DFT results

DFT-r2SCAN run on IrAgF6 in P42/mcm, tetragonal finished: mean atomic volume = 13.9 Å³/atom
DFT-r2SCAN run on ordered K0.5NaLi0.5BeF4 in P-3, trigonal finished: mean atomic volume = 11.1 Å³/atom